DFT results

h-BN (P63/mmc), B on N's site next to O on N's site, at the measured lattice, charge 0, spin 1/2, about C1 symmetry, nucleus: B with 1 N at 1.42 Å, 1 O at 1.53 Å and 1 B at 1.55 Å, 1.55 Å from the atom with the most spin by r2SCAN on HSE06 geometries (remark: in a test radical the isotropic part was over 25% off the all-electron value) → a<sub>iso</sub>(¹¹B) -4.32 MHz, dipolar hyperfine coupling T of ¹¹B (A∥ = a<sub>iso</sub> + 2T) 9.88 MHz